## bare tungsten(110) versus amorphous TiO₂, OH coverage 4.1 nm⁻², initial uptake of tetrakis(dimethylamido)hafnium after the inhibitor (dimethylamino)trimethylsilane (100 Pa; a full layer wherever it stays), gas-phase precursor at a pressure of 10 Pa
transition-state theory on rev-vdW-DF2//r2SCAN+rVV10 (no better than guessing on published processes) results
remark: this method missed its lab check on sticking probabilities; first steps on ideal surfaces, not a film's selectivity; one patch of a glass that a learned potential made; this approach missed its lab check on selectivity; uptake on TiO2 is rough; uptake on W(110) may be too high
log10 of the uptake rate on W(110) over that on TiO2 (150 °C): 8.6
log10 of the uptake rate on W(110) over that on TiO2 (250 °C): 6.8
log10 of the uptake rate on W(110) over that on TiO2 (350 °C): 5.6